Computed values

PdMg2 (space group I41/amd), neutral vacant Mg site (6-fold site), 48-site supercell, μ_Mg at the Mg-rich limit; MS-PBEl (remark: doubtful: it includes the strain energy of another functional's geometry); energy of formation: 1.7 eV
AlTi8C4 (space group C2/m), neutral C self-interstitial, 26-atom simulation cell, with respect to the elemental phases; PBEsol (remark: doubtful: it relaxed to a cell whose proportions differ from the given one's by over 8%); energy of formation: -0.7 eV
AlIr2NbSr (space group I-4m2), neutral Al on the Nb site, 25-atom simulation cell, with respect to the elemental phases; BLYP (remark: doubtful: it includes the strain energy of another functional's geometry); energy of formation: -1.0 eV
CoIr5Mg2B2 (space group P4/mbm), neutral vacant Ir site (4-fold site), 40-atom simulation cell, with respect to the elemental phases; MACE-MPA-0 (machine-learned potential); energy of formation: 1.7 eV
Hf4SSe6Te (space group P3m1), neutral vacant Hf site (site 2 of 4), 36-atom simulation cell, with respect to the elemental phases; r2SCAN+SOC (remark: doubtful: it includes the strain energy of another functional's geometry); energy of formation: 8.2 eV
NiPS (space group Pca21), neutral S vacancy, 24-atom cell, from the pure elements; rMS-RPBEl (remark: doubtful: it includes the strain energy of another functional's geometry); energy of formation: 1.5 eV
ZnNi4Mg (space group F-43m), neutral interstitial B atom, 24-atom simulation cell, with respect to the elemental phases; PET-OMat-S (machine-learned potential); energy of formation: 0.6 eV
AlAgZr (space group P31m), neutral Zr on the Al site, 27-atom simulation cell, with respect to the elemental phases; r2SCAN+SOC (remark: doubtful: it includes the strain energy of another functional's geometry); energy of formation: 2.2 eV
NbTaTi2C3 (space group R3m), neutral Nb self-interstitial, 28-atom simulation cell, with respect to the elemental phases; r2SCAN (remark: doubtful); energy of formation: 5.1 eV
SnCoHf (space group P-62c), neutral Sn on the Co site (10-fold site), 36-atom simulation cell, with respect to the elemental phases; PBEsol; energy of formation: 2.0 eV
GaPt2Si (space group P21/m), neutral Ga self-interstitial, 32-atom simulation cell, with respect to the elemental phases; PET-MAD-S 1.6 (machine-learned potential); energy of formation: 2.5 eV
Ga6P4SbAs (space group C222), neutral As on the P site (site 2 of 2), 48-atom simulation cell, with respect to the elemental phases; r2SCAN; energy of formation: 0.1 eV